The reaction HfCl3* → HfCl2* + Cl* (further dissociation; following HfCl4 → HfCl3* + Cl*; the grafted Hf is bonded to two O of the surface) on bare monoclinic HfO2(-111) (1.31 nm² cell) was studied in r2SCAN+rVV10, where its transition-state interatomic distance of the Cl–Hf bond made in the reaction equals 2.81 Å, its d(Hf–Cl) at the TS (bond cleaved) equals 3.75 Å and its lower bound on the TS imaginary frequency equals 65 cm⁻¹.